{"compound": "trigonal RuCo₂Ag(11-20) surface", "space_group": "P3m1", "system": "7.9 Å thick", "method": "DFT (PBEsol)", "DOS within ~0.2 eV of EF [states/eV per atom]": 1.142, "spin polarisation in the vicinity of the Fermi level [%]": -21.31, "largest on-site spin moment [Bohr magnetons]": 1.871}
{"compound": "Li3SrTa4O12", "space_group": "Im-3", "system": "Cu substituting for Li, 1 in 6", "method": "DFT (PBEsol)", "DOS within ~0.4 eV of EF [states/eV per atom]": 0.141}
{"compound": "monoclinic Ge₃Se₄(010) surface", "space_group": "C2/m", "system": "5.6 Å thick", "method": "DFT (r2SCAN)", "surface energy γ [J m⁻²]": 0.37}
{"compound": "monoclinic Sn₃Ge₅", "space_group": "Cm", "system": "Sb-on-Sn substitution (SbSn) (site 3 of 3), 1/12 substitution", "method": "DFT (PBEsol)", "DOS within ~0.4 eV of EF [states/eV per atom]": 0.191}